[r2SCAN meta-GGA] Pd5In2Bi in #139: absorption of a small sphere in water (400 to 700 nm) = 23 μm²/μm³, absorption of a small sphere in water (700 to 1350 nm) = 4.7 μm²/μm³